crystal & case & method & remark & electronic reaction energy [eV] & reaction free energy with each gas at 1 bar (200 °C) [eV] & reaction free energy with each gas at 1 bar (300 °C) [eV] & reaction free energy with each gas at 1 bar (400 °C) [eV] \\
\hline
reaction Ni(tmeda)Cl2(g) → Ni(s) + tmeda(g) + Cl2(g) & tmeda: tetramethylethylenediamine & r2SCAN+rVV10//rev-vdW-DF2 & this method missed its lab check, putting depositions too far uphill & 3.33 & 2.39 & 2.22 & 2.05 \\